Calculated properties

compound, symmetry, case, method, remark, result
Hf3ZrO8, I-42m, holes, r²SCAN with spin–orbit coupling, -, S at carrier concentration 1e+18 cm⁻³ and T = 900 K 906 uV/K; S at carrier concentration 1e+19 cm⁻³ and T = 900 K 708 uV/K; S at carrier concentration 1e+20 cm⁻³ and T = 900 K 510 uV/K; S at carrier concentration 1e+21 cm⁻³ and T = 900 K 312 uV/K
Cs3Sc2Cl9, R-3c, at 300 K, r²SCAN+rVV10, -, a-axis lattice thermal conductivity of a single 100 nm grain 0.51 W/mK; κL along b in a single 100 nm grain 0.51 W/mK; c-axis lattice thermal conductivity of a single 100 nm grain 0.60 W/mK
LaAuIn, P-62m, -, r2SCAN meta-GGA, -, critical temperature for superconductivity with Coulomb parameter μ* = 0.10 0.00 K; critical temperature for superconductivity with Coulomb parameter μ* = 0.16 0.00 K
CeTeCl, P4/nmm, at 300 K, r²SCAN+rVV10, -, a-axis lattice thermal conductivity of a single 100 nm grain 3.5 W/mK; κL along b in a single 100 nm grain 3.5 W/mK; c-axis lattice thermal conductivity of a single 100 nm grain 2.3 W/mK
RbAu(IO3)4, C2, -, r2SCAN meta-GGA, signs depend on the cell's orientation, electronic EO coefficient r43^el -2.14 pm/V; electronic EO coefficient r61^el -2.02 pm/V; electronic EO coefficient r22^el -1.73 pm/V; electronic EO coefficient r32^el -1.58 pm/V; electronic EO coefficient r12^el -1.60 pm/V; electronic EO coefficient r41^el 0.64 pm/V
RuSi2, Cmce, at 300 K, r2SCAN meta-GGA, -, median mean free path of heat carriers 65 nm; median group velocity of heat-carrying phonons 4.1 km/s; median τ of heat-carrying phonons 15 ps
Ba2MgIrO6, Fm-3m, at 600 K, r2SCAN meta-GGA, -, 50% thermal conductivity accumulation frequency at 100 nm grain size 80 cm⁻¹; 90% thermal conductivity accumulation frequency at 100 nm grain size 200 cm⁻¹
Ag2BeGeO4, I-4, valence-band holes, HSE06 with spin–orbit coupling, -, peak thermoelectric power factor per relaxation time at room temperature 28 ×10¹⁰ W/(m K² s); peak thermoelectric power factor per relaxation time at 600 K 39 ×10¹⁰ W/(m K² s); peak thermoelectric power factor per relaxation time at 900 K 39 ×10¹⁰ W/(m K² s)
Nd2NiMnO6 double perovskite, -, at 600 K, r²SCAN+U, -, lattice thermal conductivity (kL) 3.1 W/mK; isotope-pure lattice thermal conductivity (LTC) 3.1 W/mK; κph with boundary scattering for 100 nm grains 2.4 W/mK; lattice component of thermal diffusivity 0.92 mm²/s; ρc_v 3.39 MJ/(m³ K); Cv-weighted anharmonic phonon linewidth as % of frequency 4.4
Ni2ScTaO6, R3, -, r²SCAN+U, -, per-axis rms displacement of Ni atoms from equilibrium at 0 K 0.039 Å; per-axis rms displacement of Sc atoms from equilibrium at 0 K 0.040 Å; per-axis rms displacement of Ta atoms from equilibrium at 0 K 0.027 Å; per-axis rms displacement of O atoms from equilibrium at 0 K 0.053 Å
M'-holmium orthotantalate, -, at 300 K, r2SCAN meta-GGA, -, a-axis lattice thermal conductivity of a single 100 nm grain 5.1 W/mK; κL along b in a single 100 nm grain 3.6 W/mK; c-axis lattice thermal conductivity of a single 100 nm grain 5.3 W/mK
CaGa2GeO6, C2/c, -, r2SCAN meta-GGA, has imaginary modes; without LO-TO splitting, highest-frequency Γ mode without LO–TO splitting 833 cm⁻¹
Ag2SnTeSe2, Cmc21, electrons, HSE06 with spin–orbit coupling, -, peak thermoelectric power factor per relaxation time at room temperature 1.1 ×10¹⁰ W/(m K² s); peak thermoelectric power factor per relaxation time at 600 K 3.0 ×10¹⁰ W/(m K² s); peak thermoelectric power factor per relaxation time at 900 K 6.4 ×10¹⁰ W/(m K² s)
MgSnAsP, Cc, -, HSE06 with spin–orbit coupling, -, ni(900 K) 6.3e+14 cm^-3
MnMoF6, P-1, -, r²SCAN+U, -, average on-site IFC (Mn) 162 N/m; average on-site IFC (Mo) 588 N/m; average on-site IFC (F) 129 N/m
C14H14CoN8O2, P21/c, -, HSE06 hybrid DFT, -, electronic dielectric constant 2.97; refractive index 1.72; Δn 0.327; below-bandgap Fresnel reflectance 0.071; αel 35.2 Å³ per formula unit